Simulation summary

compound & symmetry & functional & remark & energy of mixing from InP and AlP in the F-43m structure [meV/atom] \\
\hline
ordered Al0.5In0.5P & P-4m2 & WC & doubtful: it includes the strain energy of another functional's geometry & 11.06 \\